PtSi/Si interface with PtSi(001) ∥ Si(001) / r2SCAN meta-GGA (remark: an idealized interface; this method failed its lab check) / electron barrier: 0.75 eV / hole barrier: 0.03 eV
Ge0.7Sm0.3O1.85 deposited on GaN / r2SCAN with hybrid band edges (remark: a learned potential made the glass; this method failed a lab check: barrier for electrons; 4f levels left out) / electron barrier: 1.355 eV
Ga substituting for Ge at the Y3Ge5(0001)/Ge(111) interface, 1.2×10¹⁴ per cm² / HSE06 hybrid DFT (remark: an idealized interface; the same calculation in r2SCAN failed its lab check) / electron barrier: 0.29 eV / hole barrier: 0.46 eV
R-3m Bi(0001) on I-42d ZnGeP2(110) / r2SCAN+rVV10 with HSE06 band edges (remark: this method failed a lab check: a barrier's change between two metals on one substrate) / electron barrier: 1.31 eV / hole barrier: 0.56 eV
Al2Hf2O7 deposited on Ge / r2SCAN with hybrid band edges (remark: a learned potential made the glass; this method failed its lab check) / electron barrier: 3.078 eV / hole barrier: 2.946 eV
CrP2 contact to ZnO(10-10) / r2SCAN with HSE06 band edges (remark: this method failed its lab check) / electron barrier: -0.03 eV / hole barrier: 2.53 eV
Ti6O(0001) [P-31c] contact on SrCO3(100) [Pnma] / r2SCAN+rVV10 with HSE06 band edges (remark: this method failed a lab check: a barrier's change between two metals on one substrate) / electron barrier: 1.55 eV / hole barrier: 4.85 eV
V2H contact to 6H-SiC(0001) / r2SCAN with HSE06 band edges (remark: this method failed its lab check) / electron barrier: 0.70 eV / hole barrier: 2.21 eV
TiO2(101) (rutile type)/CuPd(110) interface / r2SCAN+rVV10 with HSE06 band edges / electron barrier: 0.69 eV
EuSi2 contact to Si(100), with Bi segregation / r2SCAN with HSE06 band edges (remark: this method failed its lab check) / electron barrier: 0.43 eV / hole barrier: 0.69 eV
P63/mmc Ti2InN(0001) on P63/mmc Al5C3N(0001) / r2SCAN+rVV10 with HSE06 band edges (remark: this method failed a lab check: a barrier's change between two metals on one substrate) / electron barrier: 0.26 eV / hole barrier: 2.04 eV
amorphous Ge0.9Be0.1O1.9 on 4H-SiC / r2SCAN with hybrid band edges (remark: a learned potential made the glass; this method failed a lab check: barrier for electrons) / electron barrier: 0.093 eV
sinoite-structured Si2N2O(110)/Ir(001) interface / r2SCAN+rVV10 with HSE06 band edges / electron barrier: 4.38 eV
HfGe2 contact to AlGaN2(0001) / r2SCAN with HSE06 band edges (remark: this method failed its lab check) / electron barrier: 0.68 eV / hole barrier: 3.50 eV
HfSi2 contact to N-terminated diamond(110) / r2SCAN with HSE06 band edges (remark: this method failed its lab check) / electron barrier: 2.79 eV / hole barrier: 2.51 eV
magnesium substituting for gallium at the Pd(001)/GaN(0001) interface, 1.42×10¹⁴ per cm² / r2SCAN meta-GGA (remark: the cell has a built-in field; a lone dopant may differ; an idealized interface; this method failed its lab check on Si and Ge) / electron barrier: 1.48 eV / hole barrier: 0.87 eV
PdSi contact to Si(100), with Te segregation / r2SCAN with HSE06 band edges (remark: this method failed its lab check) / electron barrier: 0.57 eV / hole barrier: 0.55 eV
Cr(100) [Im-3m] contact on KN3(001) [I4/mcm] / r2SCAN+rVV10 with HSE06 band edges (remark: this method failed a lab check: a barrier's change between two metals on one substrate) / electron barrier: 2.41 eV / hole barrier: 3.11 eV
Hf0.7B0.3O1.85 deposited on 1L-WSe2 / r2SCAN with hybrid band edges (remark: a learned potential made the glass; this method failed its lab check) / electron barrier: 1.556 eV / hole barrier: 3.497 eV
TbTe(100) [Fm-3m] contact on Na3As(0001) [P6_3/mmc] / r2SCAN+rVV10 with HSE06 band edges (remark: this method failed a lab check: a barrier's change between two metals on one substrate; 4f levels left out) / electron barrier: -0.50 eV / hole barrier: 1.22 eV
NbIr3(110) [Pm-3m] contact on Gd2O3(110) [Ia-3] / r2SCAN+rVV10 with HSE06 band edges (remark: this method failed a lab check: a barrier's change between two metals on one substrate; 4f levels left out) / electron barrier: 1.55 eV / hole barrier: 3.84 eV
Al2Ca2O5 deposited on GaN / r2SCAN with hybrid band edges (remark: a learned potential made the glass; this method failed a lab check: barrier for electrons) / electron barrier: 1.853 eV
selenium substituting for nitrogen at the Pt(311)/GaN(10-10) interface, 2.02×10¹⁴ per cm² / r2SCAN meta-GGA (remark: a lone dopant may differ; an idealized interface; this method failed its lab check on Si and Ge) / electron barrier: 0.88 eV / hole barrier: 1.48 eV
MgRh contact to β-Ga2O3(100) / r2SCAN with HSE06 band edges (remark: this method failed its lab check) / electron barrier: 0.04 eV / hole barrier: 4.15 eV
Hf0.6Nb0.4O2.2 deposited on 1L-MoS2 / r2SCAN with hybrid band edges (remark: a learned potential made the glass; this method failed its lab check) / electron barrier: 1.162 eV / hole barrier: 2.266 eV
FeGe contact to AlGaN2(0001) / r2SCAN with HSE06 band edges (remark: this method failed its lab check) / electron barrier: 1.34 eV / hole barrier: 2.84 eV
TaB2(10-12) [P6/mmm] contact on InGaZnO4(11-20) [R3m] / r2SCAN+rVV10 with HSE06 band edges (remark: this method failed a lab check: a barrier's change between two metals on one substrate) / electron barrier: 0.14 eV / hole barrier: 2.85 eV
1L-Sb2Te3 in contact with Mg(0001) / r2SCAN+rVV10 with HSE06 band edges (remark: this method failed a lab check: a barrier's change between two contacts, against spectra) / electron barrier: -0.417 eV / hole barrier: 1.151 eV
Pm-3m ThRh3(100) on P-4m2 InGaSb2(001) [zincblende (100)] / r2SCAN+rVV10 with HSE06 band edges (remark: this method failed a lab check: a barrier's change between two metals on one substrate) / electron barrier: 0.07 eV / hole barrier: 0.05 eV
Pm-3m ScAl3(111) on Fm-3m Li2O(111) / r2SCAN+rVV10 with HSE06 band edges (remark: this method failed a lab check: a barrier's change between two metals on one substrate) / electron barrier: 2.82 eV / hole barrier: 3.84 eV
V3Rh contact to diamond(110) / r2SCAN with HSE06 band edges (remark: this method failed its lab check) / electron barrier: 4.20 eV / hole barrier: 1.10 eV
TaB2(0001) [P6/mmm] contact on TiO2(112) [I4_1/amd] / r2SCAN+rVV10 with HSE06 band edges (remark: this method failed a lab check: a barrier's change between two metals on one substrate) / electron barrier: 0.20 eV / hole barrier: 3.39 eV